Simulation summary

With r2SCAN meta-GGA, we obtain for Ni₂TaGa (Fm3̄m) a mean Bader effective charge Q_B of Ni of -0.65 e, a mean Bader effective charge Q_B of Ta of 1.24 e and a mean Bader effective charge Q_B of Ga of 0.05 e.
With r2SCAN+rVV10, we obtain for CuPuCl4 (C2/c) an electron mass parallel to the c-axis of 4.8 m0 and a m_e* along b of 5.6 m0.
With r2SCAN meta-GGA, we obtain for macedonite (PTO) a m_e* (DOS) of 3.3 m0, an effective density of states in the conduction band at room temperature of 1.5e+20 per cm³, a splitting between the lowest and second-lowest conduction bands of 1.01 eV, a hole mass of 0.57 m0, a m*_DOS,h of 0.97 m0 and a VB effective density of states at room temperature of 2.4e+19 per cm³.
Calculations on La₂Ag₃ (I4/mmm) with r2SCAN meta-GGA yield a ρλ product along the least favorable axis of 22.2 ×10⁻¹⁶ Ω m².
With HSE06 hybrid DFT, we obtain for Cs₃RbAu₂Bi₂ (Pm) a calculated band gap E_g of 1.39 eV.
Calculations on ScAm₂TaO₆ (P2₁/c) with r2SCAN meta-GGA yield a maximum sphere-projected spin moment of 6.10 Bohr magnetons and an energy difference E_non-AM − E_AM between the most stable non-altermagnetic and altermagnetic orders of -16 meV per magnetic atom.
With r2SCAN meta-GGA, we obtain for YSc₂Cu₂ (Cmcm) a principal EFG component V_zz at the Y site of 3.70 ×10²¹ V/m² and an asymmetry parameter of the electric field gradient at Y of 0.46.
With r2SCAN meta-GGA, we obtain for LiPtGa₂ (Fm3̄m) an ε_2^inter(0.5 eV) of 30, an ε_2^inter(0.75 eV) of 18, an ε_2^inter(1 eV) of 15, an ε_2^inter(1.25 eV) of 14, an ε_2^inter(1.5 eV) of 12 and an ε_2^inter(2 eV) of 9.2.
Calculations on monoclinic Cr₅Te₈ with r2SCAN+rVV10 yield a Cr 3d electron count per atom (filled states) of 4.9, a Cr 3d-band center vs. E_F (occupied states) of -2.06 eV, a Te 5s electron count per atom (filled states) of 1.8, a Te 5s-band center vs. E_F (occupied states) of -11.13 eV, a Te 5p electron count per atom (filled states) of 4.4 and a Te 5p-band center vs. E_F (occupied states) of -2.75 eV.
With r2SCAN meta-GGA, we obtain for HfNbMo6 (Amm2) a Hf 5d electron count per atom (filled states) of 3.1, a Hf 5d-band center vs. E_F (occupied states) of -2.09 eV, a Nb 4d electron count per atom (filled states) of 4.2, a Nb 4d-band center vs. E_F (occupied states) of -2.26 eV, a Mo 4d electron count per atom (filled states) of 5.2 and a Mo 4d-band center vs. E_F (occupied states) of -2.32 eV.
Calculations on La₃Al₂CrO₉ (P3̄m1) with r2SCAN+U yield a mean Bader effective charge Q_B of La of 2.16 e, a mean Bader effective charge Q_B of Al of 2.60 e, a mean Bader effective charge Q_B of Cr of 1.86 e and a mean Bader effective charge Q_B of O of -1.50 e.
Calculations on Tl₃CuBr₉ (Cc) with r2SCAN+U+rVV10 yield a saturation magnetization of 0.027 T.